DFT results

Crystal; Functional; Result
BaMg2P2 (0001) (P-3m1) deposited on ZnTe (110) (F-43m), lattice match 4; r2SCAN+rVV10; "work per unit area to separate the interface into two free surfaces 0.448 J m-2; shortest nearest-neighbor distance across the interface 2.31 Å; interface dipole barrier -0.958 eV"
In (001) (I4/mmm) deposited on NiB (010) (Cmcm); r2SCAN+rVV10; "work per unit area to separate the interface into two free surfaces 1.86 J m-2; shortest nearest-neighbor distance across the interface 2.53 Å; contact potential difference (CPD) -1.13 eV"